DFT results

aqueous [Zn(C6H18N4)(H2O)2]²⁺, distorted octahedral, singlet, ligand bound by 4 amine N; ligand, in any protonation state: triethylenetetramine | ωB97M-V/SMD//B3LYP-D4 with no outer waters | minimum Wiberg bond index between Zn and the ligand's amino N: 0.12 | max WBI(Zn–N_amine) to the ligand: 0.16 | WBI_min(Zn–OH2): 0.06 | maximum Zn–OH₂ Wiberg bond index: 0.08